Calculated properties

Ga8InAg6 [R-3]
functional: DFT-PBEsol
remark: doubtful
near-Fermi-level density of states (DOS, window half-width ≈ 0.4 eV): 0.275 states/eV per atom

Ga2Pd3Mg3 [Cmcm]
functional: r2SCAN+rVV10
near-Fermi-level density of states (DOS, window half-width ≈ 0.4 eV): 0.329 states/eV per atom

hexagonal zirconium(II) oxide, Rh incorporated on the Zr sublattice (6-fold site), 1 in 18
functional: DFT-HSE06
near-Fermi-level density of states (DOS, window half-width ≈ 0.4 eV): 0.133 states/eV per atom

Ti3Co5 [Cmmm], Sc substituting for Ti (10-fold site), 1 in 12
functional: DFT-PBEsol
near-Fermi-level density of states (DOS, window half-width ≈ 0.4 eV): 0.815 states/eV per atom
spin polarization around the Fermi energy: -13.69 %
total magnetic moment per cell: 2.704 μB
maximum site-projected spin moment: 0.477 μB

V2Ti [Fd-3m], neutral vanadium vacancy defect, 24-atom cell
functional: DFT-r2SCAN
near-Fermi-level density of states (DOS, window half-width ≈ 0.4 eV): 1.509 states/eV per atom

Co2Ag3Al2 [P-1]
functional: DFT-PBEsol
near-Fermi-level density of states (DOS, window half-width ≈ 0.4 eV): 0.756 states/eV per atom

Zn5Ni3La2 [P-4m2]
functional: DFT-PBEsol
near-Fermi-level density of states (DOS, window half-width ≈ 0.4 eV): 0.638 states/eV per atom

GaAg2PdF6 [P-1]
functional: rev-vdW-DF2
remark: doubtful: the average over energy may be far from the value at the Fermi level itself, and can even change the other way
near-Fermi-level density of states (DOS, window half-width ≈ 0.4 eV): 0.283 states/eV per atom

Ba2Au6Ge3 [P31m], neutral Ge-on-Au antisite (4-fold site), 33-atom cell
functional: DFT-r2SCAN
near-Fermi-level density of states (DOS, window half-width ≈ 0.4 eV): 0.375 states/eV per atom

TaCa6O8 [Fm-3m]
functional: DFT-PBEsol
near-Fermi-level density of states (DOS, window half-width ≈ 0.4 eV): 0.289 states/eV per atom
G_VRH: 72.09 GPa
Hill Young's modulus EH: 177.1 GPa
C11: 208.8 GPa
C12: 58.55 GPa
C44: 70.15 GPa

Pt7Nb [C2/m]
functional: OFR2
near-Fermi-level density of states (DOS, window half-width ≈ 0.4 eV): 0.815 states/eV per atom

BaAuGe [P213], Pt substituting for Au, 25% Pt
functional: DFT-r2SCAN
near-Fermi-level density of states (DOS, window half-width ≈ 0.4 eV): 0.444 states/eV per atom

PtCoFe2B2 [Fmm2], neutral Co on the Pt site, 36-atom cell
functional: DFT-HSE06
near-Fermi-level density of states (DOS, window half-width ≈ 0.4 eV): 0.300 states/eV per atom
spin polarization around the Fermi energy: -32.59 %
total magnetic moment per cell: 42.81 μB
maximum site-projected spin moment: 2.938 μB

W4V5 [I4/mmm], Mo incorporated on the vanadium sublattice (8-fold site), 1 in 15
functional: DFT-PBEsol
near-Fermi-level density of states (DOS, window half-width ≈ 0.4 eV): 0.951 states/eV per atom

WRuIr2O8 [Cmm2], neutral O vacancy (site 2 of 4), 24-atom cell
functional: DFT-PBEsol
near-Fermi-level density of states (DOS, window half-width ≈ 0.4 eV): 0.478 states/eV per atom

Al5Ni3PtCo [P4mm]
functional: DFT-r2SCAN
near-Fermi-level density of states (DOS, window half-width ≈ 0.4 eV): 0.440 states/eV per atom

In4ZnPd [P4/mmm], Sn incorporated on the In sublattice, 1 in 16
functional: DFT-HSE06
near-Fermi-level density of states (DOS, window half-width ≈ 0.4 eV): 0.294 states/eV per atom

NiMn5 [P-62m], Al incorporated on the Ni sublattice, 25% Al
functional: DFT-HSE06
near-Fermi-level density of states (DOS, window half-width ≈ 0.4 eV): 0.717 states/eV per atom

PtHf3S4Te4 [P2/m], neutral Te vacancy defect (site 2 of 2), 24-atom cell
functional: rVV10
near-Fermi-level density of states (DOS, window half-width ≈ 0.4 eV): 0.396 states/eV per atom

Mg4Pd2Ag3 [P-3m1], Zn substituting for Mg (next to 7 Ag, 4 Mg and 3 Pd), 1 in 16
functional: DFT-HSE06
near-Fermi-level density of states (DOS, window half-width ≈ 0.4 eV): 0.301 states/eV per atom

La3Pt9AlB2 [P-3m1], Lu substituting for La (6-fold site), 1 in 6
functional: DFT-HSE06
near-Fermi-level density of states (DOS, window half-width ≈ 0.4 eV): 0.222 states/eV per atom

SnInAu4Sb2 [Fmmm]
functional: DFT-PBEsol
near-Fermi-level density of states (DOS, window half-width ≈ 0.4 eV): 0.431 states/eV per atom

Rh2CaGe2 [P4/nmm]
functional: DFT-HSE06
near-Fermi-level density of states (DOS, window half-width ≈ 0.4 eV): 0.367 states/eV per atom

Hf4Lu2C3N3 [P2/m]
functional: rMS-RPBEl
near-Fermi-level density of states (DOS, window half-width ≈ 0.4 eV): 0.154 states/eV per atom

La4Ge3 [I-43d], neutral Ge self-interstitial, 28-atom cell
functional: DFT-r2SCAN
near-Fermi-level density of states (DOS, window half-width ≈ 0.4 eV): 0.426 states/eV per atom

Ti8Si2C3N3 [P-3m1]
functional: HSEsol
near-Fermi-level density of states (DOS, window half-width ≈ 0.4 eV): 0.229 states/eV per atom

Ga2Ni2ScLa [P-3m1], neutral Sc vacancy defect, 24-atom cell
functional: DFT-PBEsol
near-Fermi-level density of states (DOS, window half-width ≈ 0.4 eV): 0.779 states/eV per atom

MoTiCN [P-3m1], Nb incorporated on the Ti sublattice (next to 6 N), 1 in 8
functional: DFT-PBEsol
near-Fermi-level density of states (DOS, window half-width ≈ 0.4 eV): 0.446 states/eV per atom

RhYGe [Pnma], neutral Ge on the Rh site, 24-atom cell
functional: DFT-PBEsol
near-Fermi-level density of states (DOS, window half-width ≈ 0.4 eV): 0.565 states/eV per atom

Fe13Co3 [P4/mmm]
functional: r2SCAN+rVV10
near-Fermi-level density of states (DOS, window half-width ≈ 0.4 eV): 0.547 states/eV per atom
spin polarization around the Fermi energy: -45.91 %
maximum site-projected spin moment: 2.834 μB

Zr5N5O2 [C2/m], neutral O vacancy defect, 36-atom cell
functional: r2SCAN+SOC
near-Fermi-level density of states (DOS, window half-width ≈ 0.4 eV): 0.154 states/eV per atom

Pt9Zn2Sn [P4/mmm], Al substituting for Pt (site 2 of 4), 1 in 18
functional: rVV10
near-Fermi-level density of states (DOS, window half-width ≈ 0.4 eV): 0.563 states/eV per atom